Simulation summary

Calculations on Ba2Mg2BiAsH2 (P21/m) with r²SCAN (remark: doubtful) yield an electron effective mass of 0.58 m_e.

With mBJ, we obtain for Y2BiSbO6 (R3) an electron effective mass of 0.77 m_e.

With r²SCAN, we obtain for RuOsTe4 (P2/m) an electron effective mass of 0.71 m_e.

With rVV10, we obtain for a free-standing 2D crystal of GaAlSeS (P3m1) (1 layer) (remark: doubtful) an electron effective mass of 0.50 m_e.